Computed values

1. Co<sub>4</sub>WTa (space group #164): PBEsol formation energy -0.15 eV/atom